{"compound": "MgPbCsCl6", "space_group": "P312, no. 149", "method": "r²SCAN+rVV10", "largest on-site spin moment (sphere-integrated) [μB]": 0.19}
{"compound": "In2YBa3O6", "space_group": "P-3m1, no. 164", "method": "r²SCAN", "real dielectric function ε1(633 nm)": 4.4, "imaginary part of the dielectric function at 633 nm": 0.90}
{"compound": "AlAuNb6", "space_group": "Pm-3, no. 200", "method": "r²SCAN", "reflectance at 450 nm [%]": 59, "reflectance at 550 nm [%]": 62, "reflectance at 633 nm [%]": 66, "reflectance at 650 nm [%]": 67}
{"compound": "YBiFe2O6", "space_group": "R3", "method": "r²SCAN+U", "elastic stiffness constant C11 [GPa]": 286, "elastic stiffness constant C12 [GPa]": 147, "elastic stiffness constant C13 [GPa]": 80.2, "elastic stiffness constant C33 [GPa]": 169, "elastic stiffness constant C44 [GPa]": 64.4, "elastic stiffness constant C14 [GPa]": 8.1}
{"compound": "Ir3TaCa2", "space_group": "P63/mmc, no. 194", "method": "r²SCAN", "λ_dip (reflectance) [nm]": 440, "reflectivity at the dip [%]": 46}
{"compound": "Mg5Au4Bi", "space_group": "P4/mmm", "method": "r²SCAN", "remark": "metallic, and in good metals electrons carry most of the heat", "K/G": 5.54, "longitudinal wave speed cL [km/s]": 3.09, "transverse wave speed cT [km/s]": 1.18, "average sound velocity [km/s]": 1.34, "ΘD [K]": 148, "glass limit of κ_lat [W/m-K]": 0.42}
{"compound": "Au6TiMg", "space_group": "C2/m, no. 12", "method": "r²SCAN", "average Bader volume per Mg atom [Å^3]": 5.6, "average Bader volume per Ti atom [Å^3]": 10.1, "average Bader volume per Au atom [Å^3]": 20.2}
{"compound": "AuPtSc2Ge2", "space_group": "P3m1, no. 156", "method": "r²SCAN", "Fermi-level DOS projected onto Sc 3d orbitals (per eV per Sc atom)": 0.37, "Fermi-level DOS projected onto Pt 5d orbitals (per eV per Pt atom)": 0.23, "Fermi-level DOS projected onto Au 5d orbitals (per eV per Au atom)": 0.087, "Fermi-level DOS projected onto Ge 4s orbitals (per eV per Ge atom)": 0.016, "Fermi-level DOS projected onto Ge 4p orbitals (per eV per Ge atom)": 0.24}